Crystal	Case	Method	Remark	Result
the sublimation 1/2 Ti2(C6H15NSi)2(NMe2)4(s) → TiC10H27N3Si(g) (C6H15NSi has SMILES CC(C)(C)[Si](C)(C)[N-2])	molecular crystal, space group P21/c, 2 formula units per primitive cell	r2SCAN-D4//rev-vdW-DF2	the same calculation in rev-vdW-DF2 missed its lab check on differences between like compounds	sublimation energy excluding zero-point and thermal contributions 291.1 kJ/mol; ΔH$_{subl}$ at T = 298 K 287.1 kJ/mol
solid Ga(C5H10NOS)(Et)2 (C5H10NOS has SMILES CCN(CC)C(=O)[S-])	molecular solid, space group: P21/c, formula units per primitive cell: 4, packing: hypothetical, from the In analog	PBE0-D4//rev-vdW-DF2	the same calculation in rev-vdW-DF2 missed its lab check on differences between like compounds	sublimation energy excluding zero-point and thermal contributions 98.0 kJ/mol; Δ$_{sub}$H at 298 K (approximated by static Δ$_{sub}$E − 2RT) 93.1 kJ/mol; D4 London dispersion contribution to the sublimation energy (no vibrations) 115.5 kJ/mol
solid W(C8H10NO)2O2 (C8H10NO has SMILES CC(C)([O-])c1ccccn1)	orthorhombic molecular crystal in Pbca with 8 formula units in the unit cell	PBE0-D4//rev-vdW-DF2	the same calculation in rev-vdW-DF2 missed its lab check on differences between like compounds	sublimation energy excluding zero-point and thermal contributions 171.2 kJ/mol; Δ$_{sub}$H at 298 K (approximated by static Δ$_{sub}$E − 2RT) 166.2 kJ/mol; D4 London dispersion contribution to the sublimation energy (no vibrations) 125.5 kJ/mol
sublimation Mn2(C8H19N2)2(NEt2)2(s) → Mn2(C8H19N2)2(NEt2)2(g) (C8H19N2 has SMILES CC[N-]C(C)(C)CN(C)C)	crystalline molecular solid, P$\bar{1}$ symmetry, primitive-cell Z = 2	r2SCAN-D4//rev-vdW-DF2	the same calculation in rev-vdW-DF2 missed its lab check on differences between like compounds; the crystal's bond lengths may be wrong, to judge by measurements	sublimation energy excluding zero-point and thermal contributions 140.8 kJ/mol; Δ$_{sub}$H at 298 K (approximated by static Δ$_{sub}$E − 2RT) 135.9 kJ/mol; D4 London dispersion contribution to the sublimation energy (no vibrations) 101.1 kJ/mol
solid Sn(tBu)2(OAc)2	molecular crystal, space group P21/c, 4 formula units per primitive cell	r2SCAN-D4//rev-vdW-DF2	the same calculation in rev-vdW-DF2 missed its lab check on differences between like compounds	sublimation energy excluding zero-point and thermal contributions 101.7 kJ/mol; Δ$_{sub}$H at 298 K (approximated by static Δ$_{sub}$E − 2RT) 96.8 kJ/mol; D4 London dispersion contribution to the sublimation energy (no vibrations) 63.6 kJ/mol
solid W(C13H28N3)(NtBu)2Cl (C13H28N3 has SMILES CC(C)N=C([N-]C(C)C)N(C(C)C)C(C)C)	crystalline molecular solid, P$\bar{1}$ symmetry, primitive-cell Z = 2	rev-vdW-DF2	this method missed its lab check on differences between like compounds; this functional's sublimation energies depend on the pseudopotentials	sublimation energy excluding zero-point and thermal contributions 139.6 kJ/mol; Δ$_{sub}$H at 298 K (approximated by static Δ$_{sub}$E − 2RT) 134.6 kJ/mol; ΔE (crystal → unrelaxed gas-phase molecules) 145.3 kJ/mol; conformational energy change from the in-crystal to the relaxed gas-phase geometry -5.8 kJ/mol
the sublimation Ga3(CH4N)3H6(s) → Ga3(CH4N)3H6(g) (CH4N has SMILES C[NH-])	molecular crystal, space group Pna21, 4 formula units per primitive cell	PBE0-D4//rev-vdW-DF2	the same calculation in rev-vdW-DF2 missed its lab check on differences between like compounds	sublimation energy excluding zero-point and thermal contributions 114.0 kJ/mol; Δ$_{sub}$H at 298 K (approximated by static Δ$_{sub}$E − 2RT) 109.0 kJ/mol; D4 London dispersion contribution to the sublimation energy (no vibrations) 93.8 kJ/mol
solid Co(nbd)(C5H5)	molecular crystal, space group C2/c, 8 formula units per primitive cell, an ordered model of a disordered crystal	rev-vdW-DF2	this method missed its lab check on differences between like compounds; this functional's sublimation energies depend on the pseudopotentials	sublimation energy excluding zero-point and thermal contributions 88.2 kJ/mol; Δ$_{sub}$H at 298 K (approximated by static Δ$_{sub}$E − 2RT) 83.2 kJ/mol; ΔE (crystal → unrelaxed gas-phase molecules) 88.8 kJ/mol; conformational energy change from the in-crystal to the relaxed gas-phase geometry -0.6 kJ/mol
solid Rh(C12H21Si)(C2H4)2 (C12H21Si has SMILES Cc1c(C)c([Si](C)(C)C)[c-](C)c1C)	crystalline molecular solid, P$\bar{1}$ symmetry, primitive-cell Z = 2	rev-vdW-DF2	this method missed its lab check on differences between like compounds; this functional's sublimation energies depend on the pseudopotentials	sublimation energy excluding zero-point and thermal contributions 114.0 kJ/mol; Δ$_{sub}$H at 298 K (approximated by static Δ$_{sub}$E − 2RT) 109.1 kJ/mol; ΔE (crystal → unrelaxed gas-phase molecules) 119.1 kJ/mol; conformational energy change from the in-crystal to the relaxed gas-phase geometry -5.0 kJ/mol
solid Zr(C12H26N2O2)(OiPr)2 (C12H26N2O2 has SMILES CN(CCN(C)CC(C)(C)[O-])CC(C)(C)[O-])	molecular solid, space group: P$\bar{1}$, formula units per primitive cell: 2, packing: hypothetical, from the Ti analog	r2SCAN-D4//rev-vdW-DF2	the same calculation in rev-vdW-DF2 missed its lab check on differences between like compounds	sublimation energy excluding zero-point and thermal contributions 107.0 kJ/mol; Δ$_{sub}$H at 298 K (approximated by static Δ$_{sub}$E − 2RT) 102.0 kJ/mol; D4 London dispersion contribution to the sublimation energy (no vibrations) 74.3 kJ/mol
solid Ca(C9H19N4)2 (C9H19N4 has SMILES CC(=CC(C)=NN(C)C)[N-]N(C)C)	crystalline molecular solid, P21/c symmetry, primitive-cell Z = 4	rev-vdW-DF2	this method missed its lab check on differences between like compounds; this functional's sublimation energies depend on the pseudopotentials	sublimation energy excluding zero-point and thermal contributions 145.3 kJ/mol; Δ$_{sub}$H at 298 K (approximated by static Δ$_{sub}$E − 2RT) 140.3 kJ/mol; ΔE (crystal → unrelaxed gas-phase molecules) 159.0 kJ/mol; conformational energy change from the in-crystal to the relaxed gas-phase geometry -13.7 kJ/mol
sublimation 1/2 In2(C6H14NO)2(Me)4(s) → InC8H20NO(g) (C6H14NO has SMILES CNCC(C)(C)C[O-])	molecular solid, space group: P21/c, formula units per primitive cell: 2, packing: hypothetical, from the Al analog	r2SCAN-D4//rev-vdW-DF2	the same calculation in rev-vdW-DF2 missed its lab check on differences between like compounds	sublimation energy excluding zero-point and thermal contributions 135.3 kJ/mol; Δ$_{sub}$H at 298 K (approximated by static Δ$_{sub}$E − 2RT) 130.4 kJ/mol